DFT results

Within r2SCAN+rVV10, Ag2CdAlTe4 (I-42m) (without spin polarization) is found to have a bulk modulus B of 47 GPa.
Within r2SCAN+rVV10, bismuthinite (bismuth trisulfide) (Pnma) is found to have a bulk modulus B of 36 GPa. Measurements on it find a bulk modulus of 36.6 GPa.
Within r2SCAN+rVV10, Aurivillius-phase calcium bismuth tantalate (Cmc21) is found to have a bulk modulus B of 88 GPa.
ordered Ba2GeTe2.5Se1.5 (P1) was studied in r2SCAN+rVV10, where its bulk modulus B equals 29 GPa.
Sc2RuAl3 (P63/mmc) was studied in PBEsol, where its bulk modulus B equals 119 GPa.
L12 VPt3 was studied in r²SCAN, where its bulk modulus B equals 251 GPa.
Within r²SCAN, DyAlO3 (Pnma) is found to have a bulk modulus B of 213 GPa.
CrNi12Zn3 (P4/mmm) was studied in r²SCAN, where its bulk modulus B equals 193 GPa.
WAl5 (P6322) was studied in r²SCAN, where its bulk modulus B equals 140 GPa.
Within r²SCAN, Ti5Sb3 (P63/mcm) is found to have a bulk modulus B of 108 GPa.
Pt31AuS32 (Immm) was studied in r²SCAN, where its bulk modulus B equals 142 GPa.
Within r2SCAN+U, MgFeTi4O10 (Amm2) is found to have a bulk modulus B of 181 GPa.
Within r²SCAN, MgP2 (Pna21) is found to have a bulk modulus B of 59 GPa.
Within r2SCAN+rVV10, In3PS3 (P3m1) is found to have a bulk modulus B of 50 GPa.
Within r2SCAN+rVV10, ordered CdTe0.875Se0.125 (F-43m) is found to have a bulk modulus B of 44 GPa.
Within r²SCAN, Eu2CoAl4Si2 (I4/mmm) is found to have a bulk modulus B of 72 GPa.
Ag2Al13 (P-1) was studied in r²SCAN, where its bulk modulus B equals 94 GPa.
AuIn8As7S32 (P1) was studied in r2SCAN+rVV10, where its bulk modulus B equals 22 GPa.
MoMn3B4 (Pm) was studied in r²SCAN, where its bulk modulus B equals 224 GPa.
Within r²SCAN, ZnGa5O8 (F-43m) is found to have a bulk modulus B of 189 GPa.
Ba8PtO2 (C2/m) was studied in r²SCAN, where its bulk modulus B equals 10 GPa.
Within r²SCAN, Ca5In3 (I4/mcm) is found to have a bulk modulus B of 29 GPa.
Within r²SCAN, Ag3AuCd (P21/m) is found to have a bulk modulus B of 106 GPa.
ordered Hf0.5Zr0.5Se0.5S2.5 (Pm) was studied in r²SCAN, where its bulk modulus B equals 30 GPa.
InGaTe (P3m1) was studied in r2SCAN+rVV10, where its bulk modulus B equals 36 GPa.
Within r²SCAN, FeCo3B4 (Pm) is found to have a bulk modulus B of 295 GPa.
Within r2SCAN+rVV10, LiPr2(CN2)2F3 (C2/c) is found to have a bulk modulus B of 108 GPa.
Within r2SCAN+rVV10, BaCdAs2O7 (P-1) is found to have a bulk modulus B of 69 GPa.
Within r²SCAN, NaCaLaRuO6 (Pc) is found to have a bulk modulus B of 107 GPa.
Within r²SCAN, TaGa2 (P63/mmc) is found to have a bulk modulus B of 157 GPa.
Within r2SCAN+U, MnGeO4 (I41md) is found to have a bulk modulus B of 250 GPa.
Li6CdBi5 (P2/m) was studied in r2SCAN+rVV10, where its bulk modulus B equals 37 GPa.